Simulation summary

- monoclinic hafnium oxide (#14), cobalt in an interstitial position (Co_i), net spin moment: 1 μB for charge -2, 0 μB for charge -3: r2SCAN (remark: one charge is never the lowest (negative U); may be a broken-symmetry spin state; such energies were too low in their lab check) vertical photoionization energy (electron release from charge -3) 1.19 eV